DFT results

gas-phase dissociation InCl2(StBu) → InCl2 + StBu by r²SCAN-D4//ωB97X-D3(BJ) (remark: not checked against measurements) => bond dissociation energy at 0 K 2.78 eV
amorphous InGaZnO4, O atom (bonded to 2 Ga and 1 Zn; 3.54 Å from the defect) at an O vacancy (charge 0; the missing O was bonded to 1 In, 1 Ga and 2 Zn; nearest metals In at 1.7 Å, Zn at 1.9 Å, Zn at 2.1 Å, Ga at 2.6 Å and In at 3.3 Å) by LAK on r²SCAN geometries (remark: such values missed their lab check; a learned potential made the glass) => quadrupole coupling C_Q of ¹⁷O 3.00 MHz